Calculated properties

LuScSe2 in P4/mmm was studied in r²SCAN, where its magnetization M equals 0.0 μB/atom.
Within r2SCAN+rVV10, CuCd2I5 in Cmcm is found to have a magnetization M of 0.0 μB/atom.